LaBiSc2O6 (P3m1); PBE; hole mass (harmonic mean over directions) 1.637 m_e
rhombohedral In₂GaAlO₆ (R3, No. 146); PBE; lattice constant a 5.265 Å; lattice constant c 13.80 Å; density 6.353 g/cm³; mean distance to the nearest neighbour 1.976 Å; shortest distance from Al to its first shell of neighbours 1.906 Å; longest distance from Al to its first shell of neighbours 2.023 Å
monoclinic Cs₂MnVF₈ (P2/c, No. 13); PBE+U; formation energy -3.09 eV/atom
trigonal TiSiC₂ (P3m1, No. 156), (0001)-plane biaxial strain: +1%; r2SCAN; volume 11.8 Å³/atom
orthorhombic Nb₂W₂CN₃ (Cmmm, No. 65); PBE (remark: doubtful: it includes the strain energy of another functional's geometry); formation energy -0.36 eV/atom
rhombohedral AuBiAsBr (R3m, No. 160), -1.6% uniaxial deformation along [11̄00]; PBE+D3(BJ); lattice constant c 20.01 Å; density 8.635 g/cm³; mean distance to the nearest neighbour 2.803 Å; shortest distance from Bi to its first shell of neighbours 2.925 Å; longest distance from Bi to its first shell of neighbours 3.309 Å; mean transverse strain 0.705 %
monoclinic InAl₃O₆ (Cm, No. 8), +1% biaxial (001) strain at constant perpendicular cell length; HSE06@PBE; theoretical band gap 4.69 eV
tetragonal TaO₂F (P4₂/mmc, No. 131), (100)-plane biaxial strain: -0.8%; PET-MAD-S 1.6 (machine-learned potential); energy relative to the unstrained cell 3.521 meV/atom; mean in-plane stress, positive in tension -4.784 GPa
orthorhombic Fe₂Ni₃Ga₃Ge₂ (Cmcm, No. 63); PBE; formation energy -0.24 eV/atom
orthorhombic SbTaCl₈ (Cmmm, No. 65), pressure: 0.5 GPa; optB88-vdW; theoretical band gap 1.24 eV
LaYAl2O6 (P4/mmm), at 10 GPa; PBEsol; lattice constant a 3.672 Å; lattice constant c 7.339 Å; density 6.338 g/cm³; mean distance to the nearest neighbour 1.978 Å; shortest distance from La to its first shell of neighbours 2.597 Å; longest distance from La to its first shell of neighbours 2.633 Å
rhombohedral InAlO₃ (R3c, No. 161), (0001)-plane biaxial strain: -2%; PBEsol; hole mass (harmonic mean over directions) 1.977 m_e; energy relative to the unstrained cell 12.70 meV/atom; mean in-plane stress, positive in tension -9.871 GPa
monoclinic NbTe2 (C2/m); r2SCAN+D3(BJ); theoretical band gap 0.00 eV [measured: band gap 0 eV (a metal, no gap)]
ferroelectric orthorhombic ZrO₂, (100)-plane biaxial strain: -2.4%; PBE; longest distance from Zr to its first shell of neighbours 2.263 Å; strain normal to the (100) plane 1.604 %
trigonal GaBAsSb (P3m1, No. 156); PET-OMAD-S (machine-learned potential) (remark: without LO-TO splitting); highest zone-center phonon 683 cm-1
orthorhombic Nb₂WMoS₈ (Pmm2, No. 25); PBE+D3(BJ); lattice constant a 3.233 Å; lattice constant b 11.94 Å; lattice constant c 5.611 Å; density 5.535 g/cm³; mean distance to the nearest neighbour 2.418 Å; shortest distance from S to its first shell of neighbours 2.410 Å
tetragonal Cr₂As (P4/nmm, No. 129), +2% biaxial (001) strain at constant perpendicular cell length; PBE (remark: doubtful); magnetic moment 0.00 μB/atom
orthorhombic Cu₂SnP₂Cl₂ (Fmm2, No. 42); PBE+D3(BJ); volume 20.6 Å³/atom
SnPt₃S₈, sheet; PBEsol; electron effective mass 0.44 m_e
C16 Zr₂Fe, uniaxially strained by +1.5% along [100], zero transverse strain; r2SCAN; mean distance to the nearest neighbour 2.700 Å; shortest distance from Zr to its first shell of neighbours 2.700 Å; longest distance from Zr to its first shell of neighbours 2.725 Å
tetragonal NbVCo₃Cu₃ (P4̄m2, No. 115); BLYP; density of states within about 0.2 eV of the Fermi level 0.990 states/eV per atom; spin polarisation near the Fermi level 42.42 %; largest spin moment on one atom 1.116 μB
tetragonal Ta₃Mo₃N₄ (P4mm, No. 99), -0.5% uniaxial deformation along [110]; PBE; mean transverse strain 0.112 %
cubic Pb₂AlBiO₆ (Fm3̄m, No. 225), pressure: 6 GPa; r2SCAN; volume 12.4 Å³/atom
cubic BaSrZrNbO₆ (F4̄3m, No. 216); LAK; volume 14.5 Å³/atom